compound & space group & system & functional & result \\
\hline
Hf6C5 & C2/m & - & r²SCAN & bare Drude plasma energy 3.82 eV; minimum unscreened ħω_p over polarizations 3.42 eV; ħω of the lowest plasmon 21.14 eV; fraction of incident sunlight absorbed by an opaque specimen 54 %; daylight transmittance of a 10 nm film 30 %; width of the photon-energy range with hyperbolic dispersion 0.00 eV \\
KEu2Cd2Sb3 & Pnma & - & r2SCAN+rVV10 & electric field gradient Vzz at K 2.17 ×10²¹ V/m²; asymmetry parameter of the electric field gradient at K 0.67; abs(CQ) for K 3.17 MHz; position of the highest-frequency peak in the potassium NQR spectrum 1.70 MHz \\
CuRhF6 & P-31c & - & r2SCAN shifted to the HSE06 gap & ordinary refractive index at 589 nm 0.76; c-axis refractive index at 589 nm 0.28 \\
LaN2 & C2/c & - & r²SCAN & worst-axis resistivity scaling figure of merit ρ0 × λ 30.6 ×10⁻¹⁶ Ω m² \\
Al12IrMg16 & Cm & 193Ir Mössbauer spectrum & r²SCAN & Ir isomer shift relative to Ir metal 0.21 mm/s \\
NaMnAs & P4/nmm & - & r²SCAN & Mn 3d PDOS per atom integrated over occupied states 5.5; normalized first moment of the occupied Mn 3d projected density of states about the VBM -2.99 eV; As 4s PDOS per atom integrated over occupied states 1.7; normalized first moment of the occupied As 4s projected density of states about the VBM -10.73 eV; As 4p PDOS per atom integrated over occupied states 4.5; normalized first moment of the occupied As 4p projected density of states about the VBM -2.55 eV \\
IrPdO4 & I4_1md & - & r²SCAN & magnitude of the Pd spin magnetic moment with spin-orbit coupling 0.06 μB; magnitude of the Ir spin magnetic moment with spin-orbit coupling 0.20 μB; total ms (with SOC) 0.00 μB per formula unit \\
Au4Pd7Mn & P-1 & - & r²SCAN & maximum spin moment within an atomic sphere 4.28 μB \\
PuKCl5 & C2/c & - & r2SCAN+U & μ0M 0.19 T \\
Mo6W3Nb2Ta & Immm & - & r²SCAN & Mo 4d PDOS per atom integrated over occupied states 5.3; occupied Mo 4d band center relative to the Fermi level -2.48 eV \\
TaZrC & P3m1 & - & r²SCAN & PDOS(EF) of zirconium 4d orbitals per eV per atom of Zr 0.75; PDOS(EF) of tantalum 5d orbitals per eV per atom of Ta 0.62; PDOS(EF) of carbon 2p orbitals per eV per atom of C 0.096 \\
W2OF8 & P1 & - & HSE06 & max abs(m) in W atomic spheres 0.31 μB \\
VRh6Pt5 & Cmmm & - & r²SCAN & mean imaginary part of the interband dielectric function from 800 to 2500 nm 93 \\
C3H12Li2N6O7S & C2/c & - & r2SCAN+rVV10 shifted to the HSE06 gap & principal refractive index at 589 nm (axis nearly normal to the ab plane) 1.55; refractive index at 589 nm for light polarized along b 1.57; refractive index at 589 nm for light polarized at 9° to a 1.64 \\
AlV3Hf2 & R-3m & - & r²SCAN & worst-axis resistivity scaling figure of merit ρ0 × λ 25.9 ×10⁻¹⁶ Ω m² \\
In2TiCl5 & Cm & - & r2SCAN+U+rVV10 & Bader volume averaged over In sites 32.3 Å^3; Bader volume averaged over Ti sites 10.7 Å^3; Bader volume averaged over Cl sites 31.6 Å^3 \\
GaCrMn2 & P4/mmm & - & r²SCAN & width of the photon-energy range with hyperbolic dispersion 0.00 eV; mean imaginary part of the interband dielectric function from 800 to 2500 nm 27 \\
SnLa3O & C2/m & - & r2SCAN+rVV10 & real part of the dielectric function at 633 nm 0.91; dielectric loss factor ε″ at 633 nm wavelength 13 \\
Sn2SrTe3 & Pmc2_1 & - & r2SCAN+rVV10 & hole eff. mass (c direction) 0.32 m_e; effective hole mass parallel to b 0.57 m_e; mh* (∥ a) 1.4 m_e \\
NaEu3(SO4)4 & Pm & - & r²SCAN & O 2p PDOS per atom integrated over occupied states 4.8; occupied O 2p band center relative to the Fermi level -5.58 eV \\
Al3Ag4Sr2 & Fmmm & - & r²SCAN & L* (CIELAB colour) 83; a* -1; b* coordinate in CIELAB colour space 1; chroma (C*ab) 2 \\
VCaF5 & C2/c & - & r2SCAN+U & bulk modulus 81 GPa \\
Ga3In2Ag8 & P2/m & - & r²SCAN & abs. cross section per particle volume (small sphere in water, 400–700 nm) 11 μm²/μm³; abs. cross section per particle volume (small sphere in water, 700–1350 nm) 2.5 μm²/μm³ \\
Zn4Pt2La & P4_2/mnm & - & r²SCAN & bare Drude plasma energy 4.66 eV; minimum unscreened ħω_p over polarizations 4.30 eV; ħω of the lowest plasmon 12.13 eV; LSPR quality factor −ε′/ε″ (λ = 633 nm) 0.42; fraction of incident sunlight absorbed by an opaque specimen 39 %; daylight transmittance of a 10 nm film 29 % \\